Simulation summary

rVV10 gives C6H6S6 (P2_1/c, #14) (+1.6% uniaxial strain along [010]) a m_h* (harmonic average over directions) of 3.379 m₀, an E_strain of 0.196 meV per atom and a uniaxial tensile stress (negative in compression) of 0.234 GPa.

N12 predicts that C7H8O (P2_1, #4) (remark: doubtful) has a m_h* (harmonic average over directions) of 2.432 m₀.

DFT-PBEsol predicts that Mg6Pb2SSe4Te3 (Fmm2, #42) has a m_h* (harmonic average over directions) of 1.909 m₀.

DFT-PBEsol predicts that monoclinic AlNbO4 (C2/m) (-0.75% uniaxial strain along [010]) has a m_h* (harmonic average over directions) of 2.813 m₀, an E_strain of 0.579 meV per atom and a uniaxial tensile stress (negative in compression) of -2.088 GPa.

DFT (r2SCAN) predicts that TiSi2O6 (C2) (+1.2% uniaxial strain along [010]) has a m_h* (harmonic average over directions) of 2.791 m₀.

MS-B86bl predicts that RbKZnSe (F-43m) has a m_h* (harmonic average over directions) of 0.758 m₀.

DFT-PBEsol gives Li2Ni2TeO6 (C2/m) (remark: not the ground state; doubtful) a m_h* (harmonic average over directions) of 5.504 m₀.

HSE12s gives C10H24Cu2N4O8 (P-1, #2) (at 4 GPa) (remark: not the ground state) a m_h* (harmonic average over directions) of 1.848 m₀ and a maximum site-projected spin moment of 0.787 Bohr magnetons.

GLLB-SC gives ZrMo2O8 (P-3m1) a m_h* (harmonic average over directions) of 4.627 m₀.

TASK predicts that AlAs8B3Ga4 (Pmm2, #25) has a m_h* (harmonic average over directions) of 0.185 m₀.

DFT (r2SCAN) gives Mg2N4SiTi (Pmc2_1, #26) (remark: doubtful) a m_h* (harmonic average over directions) of 1.876 m₀.

DFT (r2SCAN) gives CO2 (C2/c, #15) a m_h* (harmonic average over directions) of 3.303 m₀.

r2SCAN+D3(BJ) gives C4H8N12O6 (P2_1/c, #14) a m_h* (harmonic average over directions) of 2.730 m₀.

DFT-PBEsol gives Ag2Li2S4Ti (Aem2, #39) a m_h* (harmonic average over directions) of 0.973 m₀ and an energy relative to the I-42m ordering of -27.09 meV per atom.

HLE17 predicts that Pb2SSnSrTe3 (Pm, #6) (-2% uniaxial strain along [100]) has a m_h* (harmonic average over directions) of 0.212 m₀.

DFT (r2SCAN) predicts that Na3Te4V (I-43m, #217) has a m_h* (harmonic average over directions) of 0.356 m₀, a Hill-averaged shear modulus G_H of 3.16 GPa, an E_VRH of 8.97 GPa, a C11 of 30.12 GPa and a C12 of 13.75 GPa.

mBJ predicts that La2O6PbZn (R-3, #148) (remark: doubtful) has a m_h* (harmonic average over directions) of 1.044 m₀.

DFT (r2SCAN) predicts that F14In2SbSc3 (Imm2, #44) has a m_h* (harmonic average over directions) of 1.480 m₀ and a median energy of optical transitions of 8.111 eV.

hybrid DFT (HSE06) predicts that BrCsF6 (R-3m, #166) (remark: doubtful) has a m_h* (harmonic average over directions) of 6.501 m₀.

DFT-PBEsol gives BrH3Yb2 (P-3m1, #164) (remark: 4f levels left out) a m_h* (harmonic average over directions) of 0.184 m₀.

TPSS gives Ba3CaHf2O8 (P-3m1, #164) (remark: doubtful) a m_h* (harmonic average over directions) of 1.731 m₀.

r2SCAN+D3(BJ) predicts that C16H11BrO (P2_1/c, #14) (at 1 GPa) has a m_h* (harmonic average over directions) of 3.472 m₀.

DFT-PBEsol predicts that BiLaMg2O6 (R3, #146) has a m_h* (harmonic average over directions) of 2.336 m₀, a Hill-averaged shear modulus G_H of 59.21 GPa, an E_VRH of 150.4 GPa, a C11 of 217.0 GPa and a C12 of 93.88 GPa.

DFT (r2SCAN) gives Mg2Cd2S3Se (R3m) a m_h* (harmonic average over directions) of 0.529 m₀ and a median energy of optical transitions of 6.686 eV.